Computed values

[PBEsol] AmOCl (P4/nmm), I substituting for Cl, 1 in 8: lattice constant a = 3.950 Å, lattice parameter c = 6.937 Å, doped-site bond distance d_avg, averaged over the 13 nearest neighbours = 3.295 Å, volume change per atom = 4.054 %
[HSE06] (110)-oriented Hf₅Co₄Pd surface (P4/mmm), 8.8-Å-thick slab: total magnetic moment per atom = 0.30 μB/atom
[PET-OMat-S (machine-learned potential)] Ta₇VCr₂Rh₂ (Cm): volume = 16.1 Å^3/atom
[PBEsol] (100)-oriented CaMnFeGe₂ surface (I-4m2), 5.8-Å-thick slab: nearest-neighbor distance averaged over all atoms = 2.472 Å, film thickness measured between the outermost atomic centers = 4.204 Å, closest atom–atom distance = 2.291 Å
[PBEsol+DMFT] Fe₆GaGe (P-6m2), neutral germanium antisite on the iron site (site 2 of 2), periodic cell with 24 atoms: max. long-lived d moment (PM state) = 1.715 μ_B, largest unscreened (instantaneous) d-shell local moment = 2.286 μ_B
[SOGGA] SnGe₄S₂Te₃ (R3m): calculated E_g^dir = 0.565 eV
[vdW-DF2] MgYGaS4 (Imma), neutral Mg-on-Ga antisite, 28-atom cell, from the pure elements (remark: doubtful: it includes the strain energy of another functional's geometry): formation enthalpy = -0.85 eV
[r2SCAN+rVV10] ScZrFeSiGe (Cm): volume = 16.2 Å^3/atom